DFT results

Task: estimate the revPBE+D3 result for Cd₂AsI [P3m1] (remark: without LO-TO splitting).
Answer: highest optical phonon frequency at Γ 217 1/cm

Task: estimate the PET-OMat-S (machine-learned potential) result for Ruddlesden-Popper Sr₂MoO₄ (+4.5% shear, axes [001] and [100]).
Answer: strain energy 5.289 meV per atom and shear stress 2.511 GPa

Task: estimate the r²SCANh result for akimotoite (MgSiO₃).
Answer: calculated min. direct gap 7.692 eV
In experiments on MgSiO3 (enstatite, Pbca), the band gap is 8.8 eV (300 K, normal-incidence specular reflectance).

Task: estimate the SevenNet-0 (machine-learned potential) result for Na₅Pb₂O₆ [P-31m].
Answer: enthalpy of formation -1.18 eV/atom

Task: estimate the DFT (PBE) result for Li₂TiWO₆ [R3] (remark: without LO-TO splitting).
Answer: highest optical phonon frequency at Γ 883 1/cm

Q: What does DFT (PBE) give for Cr₄Nb₂Si₅ [Ibam]?
A: The enthalpy of formation is -0.47 eV/atom.

Task: estimate the rVV10 result for Li₂ZrMoO₄ [P-6m2] (biaxial ε∥ = +1.5%, (0001) plane).
Answer: DOS within ~0.2 eV of EF 0.665 states/eV per atom

Task: estimate the DFT-LDA result for Mn2Fe3PtNi4 [P4mm] (remark: doubtful: it includes the strain energy of another functional's geometry).
Answer: enthalpy of formation 0.11 eV/atom